According to HSE06+D3, 3R-MoSe2 [R3m] (+1.5% uniaxial strain along [1-100], other dimensions held) has a mean nearest-neighbour distance of 2.508 Å, a distance from molybdenum to the closest atom in its first coordination shell of 2.507 Å and a distance from Mo to its farthest first-shell neighbor of 2.518 Å. At the HSE06 level, ScAgSe₂ [P3m1, No. 156] (same cell size and shape as ScAgS₂) shows a mean nearest-neighbour distance of 2.517 Å and an average first-shell bond length around the Se site of 2.603 Å.